First-principles data

Crystal & Symmetry & System & Functional & Remark & Highest-frequency Γ mode without LO–TO splitting [cm⁻¹] \\
\hline
InAl$_2$N$_3$ & P$\bar{3}$m1 & +1% axial strain in the [1$\bar{1}$00] direction & PBEsol & without LO-TO splitting & 696 \\
A15 V$_3$Pd & - & - & r2SCAN & without LO-TO splitting & 297 \\